First-principles data

formula; symmetry; theory; remark; energy of mixing from SeICl and SeIBr in the P1 structure [meV/atom]
ordered SeIBr₀.₅Cl₀.₅; P1; r2SCANh; doubtful: it includes the strain energy of another functional's geometry; 0.561